Calculated properties

compound	space group	case	lab value	functional	result
NbRh₂Co	P4/mmm	-	-	DFT-PBEsol	mass per unit volume 11.08 g/cm^3; avg. NN distance r_NN 2.661 Å; unit-cell parameter a 3.783 Å; unit-cell parameter c 3.744 Å; ⟨d⟩ from the Rh site to its 12 NNs 2.666 Å
Cd2Zn2STe3	R3m	-	-	hybrid DFT (HSE06)	mass per unit volume 5.382 g/cm^3; avg. NN distance r_NN 2.628 Å; unit-cell parameter a 4.363 Å; unit-cell parameter c 43.26 Å; ⟨d⟩ from the Cd site to its 4 NNs 2.749 Å
Pb3HgTe4	C2/c	P1 order with 42% unlike pairs	-	DFT-PBEsol	mass per unit volume 8.560 g/cm^3; avg. NN distance r_NN 3.010 Å; unit-cell parameter a 15.24 Å; cell parameter along the b axis 9.188 Å; unit-cell parameter c 7.732 Å; lattice angle β of the conventional cell 107.3 deg
C₃H₅NTe₂	P1̄	-	-	r²SCAN+D3(BJ)	mass per unit volume 3.099 g/cm^3; avg. NN distance r_NN 1.279 Å; unit-cell parameter a 5.761 Å; cell parameter along the b axis 7.236 Å; unit-cell parameter c 8.577 Å; average distance from the Te site to its first coordination shell 2.106 Å
Cu₄Al	P2₁3	biaxially strained by +1% in the (001) plane	-	DFT (r2SCAN)	mass per unit volume 7.588 g/cm^3; avg. NN distance r_NN 2.449 Å; d_min(Al–first shell) 2.362 Å; first-shell Al bond distance (max.) 2.679 Å; (001) out-of-plane strain -1.228 %
Sc4Te3Se	Pm-3m	Imma order with 50% unlike pairs	-	DFT (r2SCAN)	mass per unit volume 5.455 g/cm^3; avg. NN distance r_NN 2.901 Å; unit-cell parameter a 5.802 Å
CaTaO2	C2/m	-	-	DFT-PBEsol	mass per unit volume 9.139 g/cm^3; avg. NN distance r_NN 2.267 Å; unit-cell parameter a 5.237 Å; cell parameter along the b axis 3.059 Å; unit-cell parameter c 6.012 Å; lattice angle β of the conventional cell 107.3 deg
CuAu-type In₀.₅Ga₀.₅P	-	-	-	DFT (r2SCAN)	mass per unit volume 4.475 g/cm^3; avg. NN distance r_NN 2.425 Å; unit-cell parameter a 4.001 Å; unit-cell parameter c 5.713 Å; ⟨d⟩ from the P site to its 4 NNs 2.460 Å
Sr₄MgTe₅	I4/mmm	-	-	hybrid DFT (HSE06)	mass per unit volume 4.735 g/cm^3; avg. NN distance r_NN 3.172 Å; unit-cell parameter a 4.670 Å; unit-cell parameter c 32.57 Å; ⟨d⟩ from the Te site to its 6 NNs 3.288 Å
Ti2Si	I4/mcm	-	-	DFT (r2SCAN)	mass per unit volume 4.432 g/cm^3; avg. NN distance r_NN 2.574 Å; unit-cell parameter a 6.141 Å; unit-cell parameter c 4.920 Å; ⟨d⟩ from the Ti site to its 5 NNs 2.640 Å
CaPt₅	P6/mmm	-	a = 5.322, c = 4.368 Å (Cu5Ca type)	DFT (r2SCAN)	mass per unit volume 15.46 g/cm^3; avg. NN distance r_NN 2.750 Å; unit-cell parameter a 5.358 Å; unit-cell parameter c 4.388 Å; ⟨d⟩ from the Ca site to its 6 NNs 3.094 Å
Mg₂BeS₂Te	Cmc2₁	-	-	hybrid DFT (HSE06)	mass per unit volume 3.070 g/cm^3; avg. NN distance r_NN 2.286 Å; unit-cell parameter a 11.65 Å; cell parameter along the b axis 7.013 Å; unit-cell parameter c 6.603 Å; ⟨d⟩ from the Be site to its 4 NNs 2.288 Å